First-principles data

When HCN on Al/Cu-terminated θ-CuAl₂(101) is calculated with detailed balance with unit sticking on optB88-vdW//rev-vdW-DF2 (remark: the same calculation in rev-vdW-DF2 missed its lab check on binding energies), the base-10 logarithm of the desorption rate constant in s⁻¹ at 200 °C is 1.4, the base-10 logarithm of the desorption rate constant in s⁻¹ at 300 °C is 4.1 and the base-10 logarithm of the desorption rate constant in s⁻¹ at 400 °C is 6.0.

We ran detailed balance with unit sticking on rev-vdW-DF2 on cyclo-C(CH₂CH₃)CH₂CH₂CH₂CH adsorbed on the Al/Ru-terminated RuAl(110) surface (remark: this method missed its lab check on binding energies) and found that its base-10 logarithm of the desorption rate constant in s⁻¹ at 200 °C is 3.0, its base-10 logarithm of the desorption rate constant in s⁻¹ at 300 °C is 5.7 and its base-10 logarithm of the desorption rate constant in s⁻¹ at 400 °C is 7.5.

When CpH adsorbed on Al-terminated NiAl(100) is calculated with detailed balance with unit sticking on rev-vdW-DF2 (remark: this method missed its lab check on binding energies), the base-10 logarithm of the desorption rate constant in s⁻¹ at 200 °C is -9.8, the base-10 logarithm of the desorption rate constant in s⁻¹ at 300 °C is -4.8 and the base-10 logarithm of the desorption rate constant in s⁻¹ at 400 °C is -1.4.

When SiFI3 adsorbed on Si-terminated HfSi(210) (axes b < c < a) is calculated with detailed balance with unit sticking on rev-vdW-DF2 (remark: this method missed its lab check on binding energies; an adsorbate has partly split; some starts fell apart, so it may be short-lived), the base-10 logarithm of the desorption rate constant in s⁻¹ at 200 °C is -12.1, the base-10 logarithm of the desorption rate constant in s⁻¹ at 300 °C is -7.2 and the base-10 logarithm of the desorption rate constant in s⁻¹ at 400 °C is -3.8.

We ran detailed balance with unit sticking on rev-vdW-DF2 on Al(CH3)F2 adsorbed on Al-terminated D023-ZrAl3(110) (remark: this method missed its lab check on binding energies) and found that its base-10 logarithm of the desorption rate constant in s⁻¹ at 200 °C is -3.0, its base-10 logarithm of the desorption rate constant in s⁻¹ at 300 °C is 0.5 and its base-10 logarithm of the desorption rate constant in s⁻¹ at 400 °C is 3.0.

We ran detailed balance with unit sticking on r2SCAN+rVV10//rev-vdW-DF2 on (CH₃)₃CNH₂/Pt(111) (remark: the same calculation in rev-vdW-DF2 missed its lab check on binding energies) and found that its base-10 logarithm of the desorption rate constant in s⁻¹ at 200 °C is -1.3, its base-10 logarithm of the desorption rate constant in s⁻¹ at 300 °C is 1.9 and its base-10 logarithm of the desorption rate constant in s⁻¹ at 400 °C is 4.1.

We ran detailed balance with unit sticking on optB88-vdW//rev-vdW-DF2 on ScCl₃ on (010)-oriented ScSi with a mixed Sc/Si terminating layer (crystal axes chosen so that c < a < b) (remark: the same calculation in rev-vdW-DF2 missed its lab check on binding energies) and found that its base-10 logarithm of the desorption rate constant in s⁻¹ at 200 °C is -25.5, its base-10 logarithm of the desorption rate constant in s⁻¹ at 300 °C is -18.1 and its base-10 logarithm of the desorption rate constant in s⁻¹ at 400 °C is -12.8.

When CH₄/Ni₂Al₃(10-11) (Al-terminated) is calculated with detailed balance with unit sticking on r2SCAN+rVV10//rev-vdW-DF2 (remark: the same calculation in rev-vdW-DF2 missed its lab check on binding energies), the base-10 logarithm of the desorption rate constant in s⁻¹ at 200 °C is 11.1, the base-10 logarithm of the desorption rate constant in s⁻¹ at 300 °C is 11.1 and the base-10 logarithm of the desorption rate constant in s⁻¹ at 400 °C is 11.2.

When the cyclic adsorbate cyclo[C(CO)CHCHCHCH] on a Rh(100) slab is calculated with detailed balance with unit sticking on rev-vdW-DF2 (remark: this method missed its lab check on binding energies), the base-10 logarithm of the desorption rate constant in s⁻¹ at 200 °C is -23.1, the base-10 logarithm of the desorption rate constant in s⁻¹ at 300 °C is -15.8 and the base-10 logarithm of the desorption rate constant in s⁻¹ at 400 °C is -10.8.

We ran detailed balance with unit sticking on optB88-vdW//rev-vdW-DF2 on CH3CHO adsorbed on Al/Cu-terminated η2-CuAl(001) (axes b < c < a) (remark: the same calculation in rev-vdW-DF2 missed its lab check on binding energies) and found that its base-10 logarithm of the desorption rate constant in s⁻¹ at 200 °C is -4.0, its base-10 logarithm of the desorption rate constant in s⁻¹ at 300 °C is -0.3 and its base-10 logarithm of the desorption rate constant in s⁻¹ at 400 °C is 2.3.

We ran detailed balance with unit sticking on optB88-vdW//rev-vdW-DF2 on Al(CH₃CH(CH₂)CH₃)2(N,N'-dimethylacetamidinate) adsorbed on CoAl(110) with mixed Al–Co termination (Me-amd: N,N'-dimethylacetamidinate) (remark: the same calculation in rev-vdW-DF2 missed its lab check on binding energies; the program warned about an electronic state) and found that its base-10 logarithm of the desorption rate constant in s⁻¹ at 200 °C is -1.5 and its base-10 logarithm of the desorption rate constant in s⁻¹ at 300 °C is 2.5.

We ran detailed balance with unit sticking on optB88-vdW//rev-vdW-DF2 on SiH3CH3 adsorbed on Si/Ti-terminated C54-TiSi2(131) (axes a < b < c) (remark: the same calculation in rev-vdW-DF2 missed its lab check on binding energies) and found that its base-10 logarithm of the desorption rate constant in s⁻¹ at 200 °C is 5.1, its base-10 logarithm of the desorption rate constant in s⁻¹ at 300 °C is 7.0 and its base-10 logarithm of the desorption rate constant in s⁻¹ at 400 °C is 8.4.

When MoOI2 adsorbed on Mo/Si-terminated tetragonal MoSi2(110) is calculated with detailed balance with unit sticking on rev-vdW-DF2 (remark: this method missed its lab check on binding energies), the base-10 logarithm of the desorption rate constant in s⁻¹ at 200 °C is -35.8, the base-10 logarithm of the desorption rate constant in s⁻¹ at 300 °C is -26.2 and the base-10 logarithm of the desorption rate constant in s⁻¹ at 400 °C is -19.4.

When HMe-amd adsorbed on Ni/Si-terminated NiSi(010) (axes b < a < c) (HMe-amd: N,N'-dimethylacetamidine) is calculated with detailed balance with unit sticking on optB88-vdW//rev-vdW-DF2 (remark: the same calculation in rev-vdW-DF2 missed its lab check on binding energies), the base-10 logarithm of the desorption rate constant in s⁻¹ at 200 °C is -4.3, the base-10 logarithm of the desorption rate constant in s⁻¹ at 300 °C is -0.1 and the base-10 logarithm of the desorption rate constant in s⁻¹ at 400 °C is 2.9.

When MoO₂Br₂/Mo₅Si₃(110) (Si-terminated) is calculated with detailed balance with unit sticking on optB88-vdW//rev-vdW-DF2 (remark: the same calculation in rev-vdW-DF2 missed its lab check on binding energies), the base-10 logarithm of the desorption rate constant in s⁻¹ at 200 °C is -10.4, the base-10 logarithm of the desorption rate constant in s⁻¹ at 300 °C is -5.3 and the base-10 logarithm of the desorption rate constant in s⁻¹ at 400 °C is -1.7.

We ran detailed balance with unit sticking on r2SCAN+rVV10//rev-vdW-DF2 on Al(CH₃CH(CH₂)CH₃)2(N,N'-dimethylacetamidinate) adsorbed on IrAl(110) with mixed Al–Ir termination (Me-amd: N,N'-dimethylacetamidinate) (remark: the same calculation in rev-vdW-DF2 missed its lab check on binding energies) and found that its base-10 logarithm of the desorption rate constant in s⁻¹ at 300 °C is -1.8 and its base-10 logarithm of the desorption rate constant in s⁻¹ at 400 °C is 1.6.